## HfAuZn$_2$ [F$\bar{4}$3m]
PBEsol results
average DOS within approximately ±0.2 eV of the Fermi level: 0.328 states/eV per atom
average v$_F$: 7.128 10⁵ m/s